Computed values

When MoCaSrO₅ [I4/mmm] is calculated with DFT-r2SCAN, the density is 4.32 g/cm³, the energy above competing phases is 276 meV/atom and the cohesive energy is 5.57 eV/atom.

We ran DFT-r2SCAN on PbCaSb₂O₈ [P1̄] and found that its density is 6.67 g/cm³, its energy above competing phases is 49 meV/atom and its cohesive energy is 4.47 eV/atom.

When Zr₅Sc₄S₉ [P6̄m2] is calculated with r2SCAN+rVV10, the density is 4.81 g/cm³, the energy above competing phases is 47 meV/atom, the cohesive energy is 6.11 eV/atom and the states at Fermi level is 0.36 per eV per atom.

In experiments on Sb2Se3 (Pnma), the cohesive energy is 2.82 eV per atom (heats of formation). In experiments on Sb2Se3 (orthorhombic, Pnma), the density is 5.81 g/cm³ (298 K). When rhombohedral Sb₂Se₃ is calculated with r2SCAN+rVV10, the density is 5.87 g/cm³ and the cohesive energy is 3.01 eV/atom.